Calculated properties

Q: What does r²SCAN give for NiGe2O6 (P42/mnm)?
A: The calculated density is 6.08 g/cm^3, the decomposition energy (negative if stable) is 48 meV atom⁻¹ and the atomization energy per atom is 4.74 eV per atom.

Task: estimate the BEEF-vdW result for Cr2Zr2SiO12 (Pbcn).
Answer: E_f -2.52 eV per atom

Task: estimate the r2SCAN+rVV10 result for Sn(OH)F3 (P21/m).
Answer: volume per atom 11.9 Å³ per atom

Q: What does r²SCAN give for the (11-20) facet of rhombohedral Li3Ta8Ir8Ga3Sn5 (R3m)?
A: The work function Φ is 4.19 eV.

Q: What does r2SCAN+rVV10 give for monoclinic gallium(III) arsenate (GaAsO4) (P2_1/c)?
A: The shear modulus is 51 GPa and the Young's modulus of elasticity is 132 GPa.

Q: What does r²SCAN give for CaMgSe2 (R-3m)?
A: The E_f is -1.87 eV per atom.

Q: What does r²SCAN give for rhombohedral LiAsTeO6 (R3)?
A: The volume per atom is 9.9 Å³ per atom.

Task: estimate the r2SCAN+rVV10 result for the (001) surface of Ag7Bi8As9 (Pm).
Answer: specific surface energy 0.51 J/m²